Crystal, System, Theory, Remark, Thermodynamic charge-state transition energy (+2/+1) measured from the valence band top of amorphous Al2O3 [eV], Thermodynamic charge-state transition energy (+1/0) measured from the valence band top of amorphous Al2O3 [eV]
an O vacancy with 2 N in place of 2 O beside it near the interface of amorphous Al2O3 on amorphous SiO2, 0.6 Å into the amorphous Al2O3 from interface 1, HISS, one site in one model; a metastable level in HSE06; a nearby site is lower; a lower state of another sort isn't counted; includes a wider rearrangement of the stack; the same calculation in HSE06 missed its lab check, 3.44, 1.21